DFT results

We ran r²SCAN on a (0001)-oriented surface of Hf₅Ge₃B [P6₃/mcm] and found that its work function Φ is 3.39 eV.

When VCrAlB₂ [Cmcm] is calculated with GGA-PBEsol, the E_f is -0.56 eV per atom.

We ran r²SCAN on NbFeRuAl [P4/nmm] and found that its bulk modulus B is 236 GPa.

When Fe₃RhO₆ [R3] (double counting: following, bands: pbesol, kelvin: 600, wavelength: 633) is calculated with PBEsol+DMFT at 600 K with no U on the anions, paramagnetic, at long wavelengths, the DMFT refractive index n in the long-wavelength limit is 2.45.